{"formula": "CdMgZn2Se4", "sg": "P-42m", "xc": "PBEsol+D3(BJ)", "remark": "doubtful: it includes the strain energy of another functional's geometry", "CdZn3Se4–CdMg3Se4 mixing energy (P-43m endmembers as reference) [meV per atom]": 6.698}